First-principles data

TaNbC2 (Imm2), on the lattice of TaMoC2; DFT-PBE; density of electronic states g(E) within roughly 0.2 eV on either side of the Fermi level 0.736 states/eV per atom; mean carrier speed at the Fermi energy 3.567 10⁵ m/s
AuTe2I (Pmma), -2.4% uniaxial strain along [010], other dimensions held; SCAN (remark: doubtful); density of electronic states g(E) within roughly 0.2 eV on either side of the Fermi level 0.067 states/eV per atom
Sn (tin) (R3̄); DFT-r2SCAN; density of electronic states g(E) within roughly 0.2 eV on either side of the Fermi level 0.141 states/eV per atom
Cr₃VSi₄ (chromium vanadium silicide) (R3); LAK; density of electronic states g(E) within roughly 0.2 eV on either side of the Fermi level 0.791 states/eV per atom
LaHg intermetallic (Pm3̄m), on the lattice of LaZn; DFT-PBEsol; density of electronic states g(E) within roughly 0.2 eV on either side of the Fermi level 1.159 states/eV per atom; mean carrier speed at the Fermi energy 4.445 10⁵ m/s
Zr4Al3 (P6/mmm), -1.2% biaxial strain in the (0001) plane; DFT-PBEsol; density of electronic states g(E) within roughly 0.2 eV on either side of the Fermi level 0.541 states/eV per atom; strain energy per atom 4.300 meV/atom; mean biaxial stress (tension positive) -3.061 GPa
HfZrWSe6 (P3m1); DFT-PBE; density of electronic states g(E) within roughly 0.2 eV on either side of the Fermi level 0.257 states/eV per atom
Pd₃Pt₃GeSi₂ (P6̄); DFT-r2SCAN; density of electronic states g(E) within roughly 0.2 eV on either side of the Fermi level 0.190 states/eV per atom
NbNi₃ intermetallic (I4/mmm), at 6 GPa; revPBE; density of electronic states g(E) within roughly 0.2 eV on either side of the Fermi level 0.406 states/eV per atom; mean carrier speed at the Fermi energy 4.123 10⁵ m/s
TaWS₃Se (P3m1); TPSS; density of electronic states g(E) within roughly 0.2 eV on either side of the Fermi level 0.423 states/eV per atom
WGeSi (Cmcm); DFT-PBEsol (remark: doubtful); density of electronic states g(E) within roughly 0.2 eV on either side of the Fermi level 0.145 states/eV per atom
CaF2-type nickel disilicide; DFT-PBE; density of electronic states g(E) within roughly 0.2 eV on either side of the Fermi level 0.304 states/eV per atom; mean carrier speed at the Fermi energy 6.915 10⁵ m/s
MoSiC₂ (P3m1); DFT (LDA); density of electronic states g(E) within roughly 0.2 eV on either side of the Fermi level 0.307 states/eV per atom; mean carrier speed at the Fermi energy 3.553 10⁵ m/s
IrNiSi₂ (iridium nickel silicide) (Pmc2₁); DFT-PBE; density of electronic states g(E) within roughly 0.2 eV on either side of the Fermi level 0.341 states/eV per atom
WNi (P4/mmm); r2SCAN+rVV10; density of electronic states g(E) within roughly 0.2 eV on either side of the Fermi level 0.833 states/eV per atom; mean carrier speed at the Fermi energy 4.390 10⁵ m/s
GeC (germanium carbide) (Pm), -1% uniaxial strain along [100]; DFT-PBE; density of electronic states g(E) within roughly 0.2 eV on either side of the Fermi level 0.232 states/eV per atom